Computed values

2H-AlN, Y_{Al}-Y_{Al} pair, charge -1, spin 1/2, about Cs symmetry, nucleus: N with 3 Al at 1.82 to 1.86 Å and 1 Y at 2.17 Å, 2.17 Å from the atom with the most spin, mean of 2 alike by DD-PBE0 on HSE06 geometries → isotropic part of the nitrogen-14 hyperfine tensor 13.4 MHz, ¹⁴N anisotropic hyperfine constant b (A∥ = a + 2b) 1.00 MHz, ¹⁴N NQCC -1.32 MHz, integrated spin magnetization in the atom's Voronoi volume 0.035 electrons